DFT (PBE) gives Fe3Al in P63/mmc (at 12 GPa) a density of states within about 0.2 eV of the Fermi level of 0.814 states/eV per atom, a spin polarisation near the Fermi level of 1.76 %, a largest spin moment on one atom of 2.104 μB and an enthalpy relative to the Fm-3m structure of 37.23 meV/atom. In experiments on Fe3Al (phase not stated) at ambient pressure, the ordered moment is 1.5 μB (for Fe, Fe A site, ordered alloy).